First-principles data

At the r2SCAN ΔSCF on r2SCAN+rVV10 geometries level, a C atom (bonded to 2 H and 2 C; one of 2 alike) of intact adsorbed butanal on hydroxyl-covered monoclinic ZrO2(-111) with a bridging OH density of 4.5 × 10¹⁴ cm⁻² (coverage = 0.75/nm2) (remark: its lab check passed, but had no case like this; a bond of the surface opens) shows a C 1s binding energy (referenced to the vacuum level of the adsorbate-free surface, calibrated to one measured line) of 289.68 eV. At the PBEsol ΔSCF on r2SCAN+rVV10 geometries level, a C atom (in C8H13Pt; bonded to H, 2 C and Pt; one of 4 alike) of the adsorbed product of the step Pt(MeCp)Me3 → Pt(MeCp)Me2* + Me* on bare Cu(111) (coverage 1.14 per nm²) (remark: its lab check passed, but had no case like this; the product may have lower forms; the hole is probably overscreened in this small cell; a charge-transfer final state, so the main line may lie higher) shows a C 1s binding energy (referenced to the Fermi level, calibrated to one measured line) of 284.57 eV. At the PBEsol ΔSCF on r2SCAN+rVV10 geometries level, a C atom (bonded to 2 F and C, and to Ge of the surface) of intact adsorbed hexafluorobutadiene on bare Si0.5Ge0.5(100) in the p(2×2) buckled-dimer reconstruction (coverage = 0.82/nm2) (remark: its lab check passed, but had no case like this; one random arrangement of the alloy) shows a C 1s binding energy (referenced to the vacuum level of the adsorbate-free surface, calibrated to one measured line) of 293.47 eV. At the HSE06 ΔSCF on r2SCAN+rVV10 geometries level, a C atom (in C6H17HfN2O; bonded to 2 H, N and C; one of 2 alike) of the adsorbed product of the step O-Hf(NEtMe)3* + H2O → O-Hf(NEtMe)2(OH)* + HNEtMe (earlier: Hf(NEtMe)4 binds at O-H and loses NEtMe as HNEtMe) on am-Ta2O5 with a surface OH concentration of 4.7 per nm² (coverage = 0.79/nm2) (remark: its lab check passed, but had no case like this; one small patch, and a learned potential made the glass; the surface is metastable, as it has a lower form; the product may have lower forms) shows a C 1s binding energy (referenced to the vacuum level of the adsorbate-free surface, calibrated to one measured line) of 290.05 eV.